Q: What does rev-vdW-DF2 give for Sn5AuP4 (001) (space group I4/mmm) (t_film = 13.8 Å)?
A: The electron work function is 4.31 eV.

Task: estimate the DFT-r2SCAN result for the (100) surface of LaRuIrB2 (space group I-4m2) (7.8 Å film).
Answer: electron work function 4.14 eV

Task: estimate the rev-vdW-DF2 result for Ag2Sr2Ge (010) (space group C2/c) (t_film = 8.9 Å).
Answer: electron work function 2.93 eV

Q: What does SOGGA give for MoTi2Ge2 (100) (space group P4/mbm) (t_film = 13.2 Å)?
A: The electron work function is 4.24 eV.

Q: What does BEEF-vdW give for InCoTi2 (110) (space group C2/m) (t_film = 9.0 Å)?
A: The electron work function is 3.41 eV.

Q: What does DFT-r2SCAN give for the (010) surface of Ti3MoCo2Si3 (space group Amm2) (10.7 Å film)?
A: The electron work function is 4.08 eV.

Task: estimate the DFT-r2SCAN result for Al5Co4Ir (100) (space group Cmmm) (t_film = 8.1 Å).
Answer: electron work function 4.95 eV

Q: What does DFT-HSE06 give for the (10-10) surface of ZrIrP (space group P-62m) (16.6 Å film)?
A: The electron work function is 3.25 eV.

Q: What does DFT-r2SCAN give for Zn6Ni5Mn (001) (space group Immm) (t_film = 5.6 Å)?
A: The electron work function is 4.50 eV.

Task: estimate the DFT-PBEsol result for Ga2PtY2 (010) (space group C2/m) (t_film = 8.5 Å) (remark: doubtful: the cells may differ in a second way, such as a distortion that only some of them made, so their differences needn't come from the stated change).
Answer: electron work function 3.83 eV

Q: What does DFT-PBEsol give for the (100) surface of CrPd8 (space group I4/mmm) (8.2 Å film) (remark: not the ground state)?
A: The electron work function is 4.89 eV.

Task: estimate the WC result for a (010) film of Bi4In2Ba3 (~7 Å thick, indexed on the ordered crystal's axes, outermost In replaced by Tl).
Answer: electron work function 3.38 eV

Task: estimate the PBEsol+SOC result for NiCo4 (001) (space group C2/m) (t_film = 10.5 Å).
Answer: electron work function 4.63 eV

Q: What does HISS give for InSc2S (11-20) (space group R-3m) (t_film = 7.1 Å)?
A: The electron work function is 3.11 eV.

Task: estimate the MS-PBEl result for Fe3La2 (10-10) (space group P-3m1) (t_film = 10.5 Å).
Answer: electron work function 2.92 eV

Q: What does DFT-PBEsol give for CuPdBaSb2 (100) (space group P4/nmm) (t_film = 4.7 Å)?
A: The electron work function is 3.57 eV.